DFT results

TPSS predicts that tetragonal Co2 Cu1 in P4/mmm has a density of states within about 0.2 eV of the Fermi level of 1.413 states/eV per atom, a mean Fermi velocity of 2.389 10⁵ m/s, a spin polarisation near the Fermi level of -82.94 % and a largest spin moment on one atom of 1.788 μB.
DFT (PBE) predicts that LiFeNbO4 in Imma (spins ferromagnetic) has a largest spin moment on one atom of 3.615 μB.
RPBE predicts that orthorhombic Al1 Ga1 In1 N3 in Imm2 has a hole mass (harmonic mean over directions) of 0.555 m_e.
PET-OMAD-S (machine-learned potential) predicts that CuCsClI in P4/mmm has a bulk modulus of 17 GPa.